First-principles data

Crystal  Symmetry  Case  Functional  Remark  Result
CuGeF6  #2  (001) in-plane biaxial strain of -0.5%  WC  -  maximum local spin moment 0.721 μB
VRuTaO6  #102  -  HLE17  doubtful: differences from other cells or methods may come from unequal k-meshes, smearings or other settings  maximum local spin moment 1.323 μB
orthorhombic CuGeO3  Pmma  +0.5% biaxial strain in the (001) plane  optB86b-vdW+U  not the ground state  maximum local spin moment 0.761 μB
CuSiO3  #51  ε_[010] = -1.5%, uniaxial  HSE06+D3(BJ)  not the ground state  maximum local spin moment 0.775 μB; strain energy 2.991 meV per atom; σ_uniaxial (tensile > 0) -5.719 GPa
MoInO4  #109  -  HSE06  -  maximum local spin moment 0.597 μB
Cs2PuCl6  #164  (11-20) in-plane biaxial strain of +0.8%  r2SCAN  -  maximum local spin moment 3.850 μB; strain energy 0.330 meV per atom; average in-plane stress (tensile positive) 0.198 GPa
MnSnF6  #225  -  AM05  not the ground state  maximum local spin moment 4.540 μB
Fe2BiSbO8  #71  ε_[100] = +0.8%, uniaxial  TASK  -  maximum local spin moment 4.262 μB
MgMnC2O6  #148  (10-10) in-plane biaxial strain of -1.5%  LDA  -  maximum local spin moment 4.810 μB
MnHgS2  #26  -  HSE03  not the ground state  maximum local spin moment 4.502 μB
BaMo2O4  #141  keeping the CaMo2O4 lattice  rSCAN  -  maximum local spin moment 2.065 μB
Cs2MoOF5  #107  (001) in-plane biaxial strain of -1.2%  PBEsol0  -  maximum local spin moment 0.524 μB; strain energy 0.445 meV per atom; average in-plane stress (tensile positive) -0.289 GPa
MgVI4  #166  ε_[11-20] = +2.4%, uniaxial  r2SCAN+D3(BJ)  -  maximum local spin moment 2.824 μB; strain energy 2.894 meV per atom; σ_uniaxial (tensile > 0) 1.141 GPa
MgMn3STe3  #38  -  PBEsol0  not the ground state  maximum local spin moment 4.561 μB
RbCrF6  #148  (0001)-plane biaxial strain: -3.6%, cell clamped out of plane  HSE06  -  maximum local spin moment 0.899 μB; strain energy 4.752 meV per atom; average in-plane stress (tensile positive) -1.169 GPa
Li3IrO4  #65  -  LAK  not the ground state  maximum local spin moment 1.184 μB